Simulation summary

compound; space group; theory; result; measured
N6 Nb4 Ti1 V1; P3m1, #156; MACE-MPA-0 (machine-learned potential); "shear modulus (Hill average) 98.14 GPa; Young's modulus (Hill average) 264.2 GPa; elastic constant C11 419.8 GPa; elastic constant C12 189.4 GPa; elastic constant C13 251.4 GPa; elastic constant C33 349.6 GPa"; -
tetragonal GeS2; I-42d; LDA; "shear modulus (Hill average) 18.16 GPa; Young's modulus (Hill average) 44.85 GPa; elastic constant C11 51.21 GPa; elastic constant C12 1.12 GPa; elastic constant C13 33.25 GPa"; GeS2 (amorphous): shear modulus 8.9 GPa, Young's modulus 20 GPa
ScInGaN3; P3m1; PET-MAD-S 1.6 (machine-learned potential); "shear modulus (Hill average) 58.37 GPa; Young's modulus (Hill average) 154.7 GPa; elastic constant C11 247.7 GPa; elastic constant C12 102.4 GPa; elastic constant C13 83.93 GPa; elastic constant C33 287.8 GPa"; -
Ge4 Se1 Sn3 Te6; Cm, #8; PET-MAD-S 1.6 (machine-learned potential); "shear modulus (Hill average) 18.96 GPa; Young's modulus (Hill average) 46.32 GPa; Poisson's ratio (Hill average) 0.222; longitudinal speed of sound in a polycrystal 2.976 km/s; transverse speed of sound in a polycrystal 1.780 km/s; elastic Debye temperature 189.6 K"; -
Cu5 Ni1 Ti4; P4/mmm, #123; EAM (force field); "shear modulus (Hill average) 33.32 GPa; Young's modulus (Hill average) 91.13 GPa; elastic constant C11 123.2 GPa; elastic constant C12 114.2 GPa; elastic constant C13 107.9 GPa; elastic constant C33 125.0 GPa"; -
rock-salt gallium monophosphide; Fm-3m, #225; GFN1-xTB (tight binding); "shear modulus (Hill average) 36.09 GPa; Young's modulus (Hill average) 94.18 GPa; energy relative to the zinc blende structure 353.1 meV/atom; Poisson's ratio (Hill average) 0.305; longitudinal speed of sound in a polycrystal 5.356 km/s; transverse speed of sound in a polycrystal 2.837 km/s"; "GaP (F-43m): Poisson's ratio 0.31 (single crystal), longitudinal speed of sound 6.32 km/s (298 K), transverse speed of sound 3.75 km/s; GaP (zincblende, F-43m): shear modulus 58 GPa (isotropic polycrystal average), Young's modulus 142.9 GPa (isotropic polycrystal average)"
Al1 O6 Sc2 Y1; R3, #146; MACE-MPA-0 (machine-learned potential); "shear modulus (Hill average) 77.30 GPa; Young's modulus (Hill average) 201.2 GPa; elastic constant C11 299.2 GPa; elastic constant C12 140.1 GPa; elastic constant C13 101.6 GPa; elastic constant C33 247.8 GPa"; -
As1 Cd4 Cl2 P1; P1, #1; PET-OMat-S+D3(BJ) (machine-learned potential); "shear modulus (Hill average) 7.85 GPa; Young's modulus (Hill average) 20.79 GPa; highest zone-centre vibration of the computed cell 354.5 cm⁻¹; energy relative to the Pm order with 46% unlike pairs -42.75 meV/atom"; -